Computed values

| Crystal | Symmetry | System | Method | Remark | Result |
|---|---|---|---|---|---|
| tetragonal NaLiHgTe$_{2}$ | I-4m2 | - | HSE | doubtful | reciprocal of the direction-averaged inverse hole effective mass 0.207 m_e |
| triclinic C$_{3}$H$_{5}$NS$_{2}$ | P-1 | at 3 GPa | r²SCAN+D3(BJ) | - | reciprocal of the direction-averaged inverse hole effective mass 1.004 m_e |
| tetragonal Cs$_{2}$MgGeS$_{4}$ | I-42m | - | TASK | - | reciprocal of the direction-averaged inverse hole effective mass 1.071 m_e |
| monoclinic C$_{6}$H$_{18}$Br$_{2}$N$_{2}$Pd | C2/m | - | rVV10 | doubtful | reciprocal of the direction-averaged inverse hole effective mass 3.534 m_e |
| hexagonal boron monophosphide | P6$_{3}$/mmc | +0.75% biaxial strain in the (0001) plane | r²SCAN | - | reciprocal of the direction-averaged inverse hole effective mass 0.378 m_e |
| PbZn3S2Se2 | Pmm2 | - | GGA-PBEsol | - | reciprocal of the direction-averaged inverse hole effective mass 0.328 m_e |
| monoclinic Rb$_{2}$TeBr$_{2}$Cl$_{2}$I$_{2}$ | C2/m | -3% uniaxial strain along [010] | GLLB-SC | - | reciprocal of the direction-averaged inverse hole effective mass 1.491 m_e |
| hexagonal YAuO$_{2}$ | P6$_{3}$/mmc | +3% uniaxial strain along [11-20] | SCAN | - | reciprocal of the direction-averaged inverse hole effective mass 0.708 m_e; total energy per atom referenced to zero strain 5.985 meV per atom; σ$_{uniaxial}$ (tensile > 0) 3.981 GPa |
| trigonal In$_{3}$Al$_{3}$Sb$_{2}$As$_{4}$ | P3m1 | - | MS1 | - | reciprocal of the direction-averaged inverse hole effective mass 0.139 m_e; median of the optical transition energies 3.901 eV |
| monoclinic C$_{16}$H$_{12}$O$_{2}$ | P2$_{1}$ | - | rVV10 | doubtful | reciprocal of the direction-averaged inverse hole effective mass 2.977 m_e |
| triclinic C$_{20}$Cl$_{14}$N$_{4}$ | P-1 | at 3 GPa | r²SCAN+D3(BJ)-ATM | - | reciprocal of the direction-averaged inverse hole effective mass 3.403 m_e |
| monoclinic Cu$_{4}$Zn$_{2}$SiGeS$_{8}$ | C2 | +2% uniaxial strain along [010] | BEEF-vdW | - | reciprocal of the direction-averaged inverse hole effective mass 0.754 m_e |